DFT (r2SCAN) run on B2 FeCo (Pm-3m), (110) surface finished: work function = 4.92 eV
r2SCAN+rVV10 run on Zn5Se4S (I-4), (120) surface finished: surface energy = 0.58 J/m²
DFT (r2SCAN) run on trigonal K₄Hf₅O₁₂ (P3̄m1) finished: shear modulus = 66 GPa, Young's modulus = 171 GPa
the RPA on formation and cohesion (on r2SCAN's orbitals) run on tetragonal Fe₂MnAl (I4/mmm) (remark: from α-Mn) finished: formation energy by the RPA = -0.099 eV per atom
DFT (r2SCAN) run on H-lanthanum borate (P2₁/m), (101̄) surface plane finished: surface energy = 0.78 J/m²
diffusion Monte Carlo on cohesion (with LDA's fixed nodes) run on orthorhombic Al₂SiTe (Pna2₁) finished: cohesive energy by diffusion Monte Carlo = 3.72 eV per atom
PBEsol+DMFT at 600 K with a fixed double counting, paramagnetic run on rhombohedral Fe₃Se₈ (R3̄) finished: paramagnet's gap by DMFT = 0.0 eV, mass enhancement by DMFT = 2.06, electronic heat capacity coefficient γ by DMFT, per formula unit = 49.2 mJ/(mol K²), largest instantaneous local moment along one axis by DMFT = 1.73 μB, paramagnet's largest lasting local moment along one axis by DMFT = 0.76 μB
DFT (r2SCAN) run on Chevrel phase LiMo₆Se₈ finished: density = 6.43 g/cm³, energy above competing phases = 25 meV/atom, cohesive energy = 4.40 eV/atom, states at Fermi level = 0.59 per eV per atom